{"formula": "Th2NPO", "sg": "P3m1", "xc": "DFT (LDA)", "computed smallest valence-to-conduction band gap at the same k-point [eV]": 1.373}
{"formula": "RbO", "sg": "Immm, no. 71", "xc": "HSE06@PBE", "computed smallest valence-to-conduction band gap at the same k-point [eV]": 3.684}